* amorphous SiO2 with 4.1 OH per nm², band of the O-H stretch of hydrogen-bonded OH bonded to Si (the lower in wavenumber of 2 such; 2 modes per cell) at the reacting site after the step O-H* + Si(nPr)(OMe)3 → O-Si(OMe)3* + C3H8, 1.5 nm² cell: rev-vdW-DF2 (remark: such values missed their lab check in r2SCAN+rVV10; one small patch, and a learned potential made the glass; the product may have lower forms) harmonic wavenumber (intensity-weighted mean) 3224 cm-1
* bare Ru(0001), band of the bend of CH bonded to two C and Ru (mixed with the C-C stretch of CH bonded to two C and Ru; bend of CH bonded to two C and two Ru; the 3rd highest in wavenumber of 6 such; 2 modes per cell) at the reacting site before the step C5H5* → C5H4* + H* (earlier: Cp is adsorbed alone), 1.0 nm² cell: rev-vdW-DF2 (remark: such values missed their lab check in r2SCAN+rVV10) harmonic wavenumber (intensity-weighted mean) 1025 cm-1
* hydroxylated m-HfO2(-111) with 2.3 terminal and 2.3 bridging OH groups per nm², band of the scissor of CH2 bonded to two C (one mode per cell) at the reacting site after the step O-H* + Ru(EtCp)(dmpd) → O-Ru(EtCp)* + Hdmpd (dmpd = 2,4-dimethylpentadienyl), 1.3 nm² surface cell: r²SCAN+rVV10 (remark: such values missed their lab check in r2SCAN+rVV10; the product may have lower forms) harmonic wavenumber 1454 cm-1
* wurtzite gallium nitride (P63mc, no. 186), B–S defect pair (B_Ga–S_N), charge +1, Cs symmetry, local vibrational mode: the 4th highest of 8, mainly a stretch of S-B, in a phonon gap: DFT (r2SCAN) (remark: its lab check passed, but had no case like this) harmonic wavenumber 458 cm-1, harmonic wavenumber (¹⁰B in place of ¹¹B at the defect's B) 467 cm-1
* β-phase Si3N4 (0001) surface with areal densities of 6.0 NH2/nm² and 6.0 NH/nm², band of the rock of CH3 bonded to N (mixed with the antisymmetric deformation of CH3 bonded to N; the highest in wavenumber of 3 such; 2 modes per cell) at the reacting site before the step N-Hf(NH2)(NMe2)2* + NH3 → N-Hf(NH2)2(NMe2)* + HNMe2 (earlier: Hf(NMe2)4 binds at N-H and loses NMe2 as HNMe2, then NH3 replaces the grafted group's NMe2 with NH2, releasing HNMe2), 1.5 nm² surface cell: rev-vdW-DF2 (remark: such values missed their lab check in r2SCAN+rVV10) harmonic wavenumber (intensity-weighted mean) 1227 cm-1
* amorphous InGaZnO4 with 6.9 OH per nm², band of the Ga-O stretch of O bonded to Ga and Si (mixed with the antisymmetric Si-O stretch of O bonded to Ga and Si; the higher in wavenumber of 2 such; one mode per cell) at the reacting site after the step O-H* + O-SiMe2(NMe2)* → (O)2SiMe2* + HNMe2 (earlier: SiMe2(NMe2)2 binds at O-H and loses NMe2 as HNMe2), 1.2 nm² cell: r²SCAN+rVV10 (remark: such values missed their lab check in r2SCAN+rVV10; one small patch, and a learned potential made the glass; the product may have lower forms) harmonic wavenumber 572 cm-1, harmonic wavenumber with D in place of H 529 cm-1
* bare Si(100), with buckled dimers (p(2×2)), band of the torsion of CH3 bonded to N (mixed with the motion of the slab's own bonds; 3 modes per cell) at the reacting site after the step HfCp(NMe2)3 → Hf(C5H5)(NMe2)2* + NMe2*, 1.2 nm² cell: rev-vdW-DF2 (remark: the product may have lower forms; less sure, as it couples to atoms that were held) harmonic wavenumber (intensity-weighted mean) 348 cm-1
* beta-gallium oxide, C–Ge defect pair (C_O–Ge_Ga), charge 0, at a 3-fold site of O and a 4-fold site of Ga, C1 symmetry, local vibrational mode: the 2nd highest of 2: DFT (r2SCAN) (remark: its lab check passed, but had no case like this; may lie within the host's longitudinal optical band) harmonic wavenumber 855 cm-1, harmonic wavenumber (¹³C in place of ¹²C at the defect's C) 825 cm-1
* 4H-silicon carbide, Mg–vacancy defect pair (Mg_Si–V_C), 4H polytype, charge -2, Cs symmetry, local vibrational mode: the 3rd highest of 3, mostly of atoms other than the defect's Mg, in a phonon gap: PBEsol at r²SCAN's lattice (remark: its lab check passed, but had no case like this) harmonic wavenumber 665 cm-1
* adsorbate-free Mo(110), band of the antisymmetric C-H stretch of CH3 bonded to three Mo (one mode per cell) at the reacting site before the step Me* → CH2* + H* (earlier: Me is adsorbed alone), 1.1 nm² surface cell: r²SCAN+rVV10 (remark: such values missed their lab check in r2SCAN+rVV10) harmonic wavenumber 2767 cm-1, anharmonic wavenumber (Morse estimate) 2614 cm-1, harmonic wavenumber with D in place of H 2040 cm-1
* α-Al2O3 (R-3c), C on Al's site next to a vacancy of Al, charge +3, C3 symmetry, local vibrational mode: the highest of 2, 2-fold degenerate: HSE06 at r²SCAN's lattice (remark: its lab check passed, but had no case like this; the ground state's spin is unsure) harmonic wavenumber 1511 cm-1
* 2H-molybdenum disulfide (P63/mmc, no. 194), C–Cl defect pair (C_S–Cl_S), 2H polytype, at the measured lattice, charge 0, C3v symmetry, local vibrational mode: the highest of 2, 2-fold degenerate: DFT (PBEsol) harmonic wavenumber 614 cm-1
* zinc-blende GaAs (F-43m), Te on As's site next to interstitial H, charge 0, C3v symmetry, local vibrational mode: the highest of 2, mainly a stretch of Ga-H: DFT (r2SCAN) harmonic wavenumber 1704 cm-1, harmonic wavenumber (64-site cell, one k-point) 1692 cm-1, harmonic wavenumber (D in place of the defect's H) 1211 cm-1
* B4 zinc oxide, Ag–Al defect pair (Ag_Zn–Al_Zn), charge +1, C1 symmetry, local vibrational mode: the 2nd highest of 8, mainly a stretch of O-Al: DFT (r2SCAN) (remark: its lab check passed, but had no case like this) harmonic wavenumber 694 cm-1, harmonic wavenumber (¹⁸O in place of ¹⁶O at an O 1.79 Å from the defect's Al) 682 cm-1
* bare Rh(111), band of the C-O stretch of CO bonded to Ni and Rh (2 modes per cell) at the reacting site after the step Ni(CO)4 → Ni(CO)3* + CO*, 1.0 nm² cell: rev-vdW-DF2 (remark: such values missed their lab check in r2SCAN+rVV10; the product may have lower forms) harmonic wavenumber (intensity-weighted mean) 1859 cm-1
* adsorbate-free Ir(111), band of the symmetric C-H stretch of CH2 bonded to C and Ir (one mode per cell) at the reacting site after the step Ru(EtCp)2 → C14H17Ru* + H* (Ru(EtCp)2 dissociates at a C-H bond of an ethyl's CH3), 1.0 nm² surface cell: rev-vdW-DF2 (remark: such values missed their lab check in r2SCAN+rVV10; the product may have lower forms) harmonic wavenumber 2900 cm-1
* bare hexagonal-structure La2O3(0001) slab, band of the symmetric N-C stretch of CH3 bonded to N (one mode per cell) at the reacting site after the step SiMe3(NMe2) → SiMe3* + NMe2*, 1.2 nm² surface cell: rev-vdW-DF2 (remark: such values missed their lab check in r2SCAN+rVV10; the product may have lower forms) harmonic wavenumber 886 cm-1
* zinc-blende SiGe (F-43m), C on Si's site next to a vacancy of Si, an ordered alloy, charge -1, Cs symmetry, local vibrational mode: the 2nd highest of 3: PBEsol at r²SCAN's lattice (remark: the ground state's spin is unsure; the cell may be too small) harmonic wavenumber (64-site cell, one k-point) 518 cm-1